DFT results

* SnO (Pmn21), sheet, 2 layers: r²SCAN+rVV10 E_vac − E_CBM 3.1 eV; vs experiment: SnO (P4/nmm): electron affinity 3.8 eV (printed film about 4 nm thick, UPS)
* SnGeS2Se2 (Pm): PET-OMat-S+D3(BJ) (machine-learned potential) ΔEf -0.3 eV/atom
* H5As3O10 (P-1), isolated sheet, 2 layers: r²SCAN+D4 ionisation energy 7.8 eV
* Cs2ClBr (R-3m), bromine-site sulfur (SBr), 1 in 7: PBEsol+D3(BJ) total magnetic moment per cell 1 μ_B, maximum site-projected spin moment 0.871 μ_B
* Co2Ni2HfZrSi4 (C222): PBEsol mean separation ⟨d⟩ between nickel and its 4 closest neighbors 2.236 angstrom
* 4H(b)-TaSe2, isolated sheet, 1 layer: PBE+D3(BJ) energy of cleavage 0.7 J/m^2
* SnGeSeTe (Pmc21), sheet, 4 layers: rev-vdW-DF2 mean NN distance 2.724 angstrom, thickness excluding van der Waals radii 20.03 angstrom, average layer-to-layer distance 5.696 angstrom
* BiSbS3 (P21/m), isolated sheet, 2 layers: r2SCAN ionisation energy 6.0 eV